Simulation summary

DD-PBE0 run on F on O's site in amorphous InGaZnO4 of low density (5.24 g/cm³), at an O site originally bonded to Ga at 1.86 Å, Ga at 1.90 Å, Zn at 2.03 Å, Zn at 2.27 Å (remark: a learned potential made the glass; not checked against measurements; one site in one model; one of its charges may have a lower form; the ion has left its site, so it's more like an interstitial near a neutral vacancy; includes a lasting rearrangement of the glass) finished: (+/−) defect level below the bottom of the conduction band = 0.05 eV
rev-vdW-DF2 run on V_N–Bi_B pair in isolated 1L h-BN (remark: the conduction band edge is a weakly bound state; such values missed their lab check) finished: donor ionization energy (+/0) = 3.33 eV, (0/−) defect level below the bottom of the conduction band = 1.38 eV
DD-RSH-CAM run on alpha-germanium selenide in Pnma, O_i center (remark: a lower state may be missing; a charge may not be stable; this method missed its lab check) finished: (0/2−) defect level below the bottom of the conduction band = 0.22 eV
HSE06 (relaxed in HSE06) run on one N atom replacing one O atom in amorphous In-Zn oxide (In:Zn atomic ratio 1:5), O site, originally CN = 4 with r(Zn–O) = 2.08, 2.08 Å and r(In–O) = 2.20, 2.31 Å (remark: a learned potential made the glass; not checked against measurements, and a related check on crystals missed; the RPA puts such levels lower in energy; one site in one model; includes a lasting rearrangement of the glass) finished: (+/−) defect level below the bottom of the conduction band = 0.63 eV
HSE06 (relaxed in HSE06) run on H_i defect in amorphous Sn-Zn oxide, cation ratio Sn:Zn = 1:2, mean value over the sites (remark: a learned potential made the glass; not checked against measurements; the RPA puts such levels lower in energy; some of its traps are shallow in r2SCAN, and may ionise in a larger cell) finished: (+/−) defect level below the bottom of the conduction band = -0.49 eV, Ec − E(+1/-1), both charge states taken after any downhill hop = -0.51 eV, (+1/-1) CTL below the CBM (hydridic H only at charge -1) = -0.82 eV
DFT-HSE06 run on amorphous indium tungsten zinc oxide (In:W:Zn = 3:1:2 in atomic ratio) with interstitial hydrogen, model 1 (155 atoms/cell) (remark: a learned potential made the glass; not checked against measurements; the RPA puts such levels lower in energy) finished: level depth EC − ε(+1/-1) with each charge at its own most stable site (charge -1 limited to the hydride form) = -0.34 eV, energy separation EC − ET for the +1/-1 transition between the lowest-energy sites of the two charge states = -0.03 eV
DD-RSH-CAM run on ferroelectric LiNbO3 in R3c, In on Nb's site (remark: a charge may not be stable) finished: (2−/3−) defect level below the bottom of the conduction band = 0.44 eV
DD-PBE0 run on O-vacancy defect in a-In-Ga-Zn-O of metal composition In:Ga:Zn = 2:1:2 (atomic), mean value over the sites (remark: a learned potential made the glass; not checked against measurements; leaves out sites that trap nothing, so probably too deep for the whole film; some of its traps are shallow in r2SCAN, and may ionise in a larger cell) finished: (2+/0) defect level below the bottom of the conduction band = -0.01 eV, Ec − E(+2/0), both charge states taken after any downhill hop = -0.13 eV
HSE06 (relaxed in HSE06) run on O_i defect in amorphous In-Ga oxide, cation ratio In:Ga = 1:1, site hosting a peroxo group at defect charge 0, one O having Ga and In neighbors at 2.00 and 2.16 Å respectively, its partner three In at 2.22, 2.34 and 2.53 Å (remark: a learned potential made the glass; not checked against measurements, and a related check on crystals missed; one site in one model; includes a lasting rearrangement of the glass) finished: (0/−) defect level below the bottom of the conduction band = 0.66 eV, (−/2−) defect level below the bottom of the conduction band = 1.82 eV, (0/2−) defect level above the top of the valence band = 1.59 eV, (−/2−) defect level above the top of the valence band = 1.01 eV
HSE06 (relaxed in HSE06) run on amorphous indium gallium magnesium oxide (In:Ga:Mg = 1:1:1 in atomic ratio) with interstitial hydrogen, model 1 (154 atoms/cell) (remark: a learned potential made the glass; not checked against measurements; the RPA puts such levels lower in energy; corrected for the glass's own relaxation) finished: level depth EC − ε(+1/-1) with each charge at its own most stable site (charge -1 limited to the hydride form) = -0.60 eV, energy separation EC − ET for the +1/-1 transition between the lowest-energy sites of the two charge states = 0.02 eV
DFT-HSE06 run on oxygen vacancy in amorphous In–Ga–O (In:Ga = 1:2), average of 9 sites, O surrounded by 1 In + 2 Ga (remark: a learned potential made the glass; not checked against measurements; the RPA puts such levels lower in energy; some of its traps are shallow in r2SCAN, and may ionise in a larger cell) finished: (2+/0) defect level below the bottom of the conduction band = -0.21 eV, Ec − E(+2/0), both charge states taken after any downhill hop = -0.32 eV, E_CBM − E(+2/0) with both charge states at the same site = 0.04 eV
DFT-HSE06 run on LiNbO3-type lithium tantalate, F_O center (remark: the host's gap is unsure; this method missed its lab check) finished: donor ionization energy (+/0) = 0.23 eV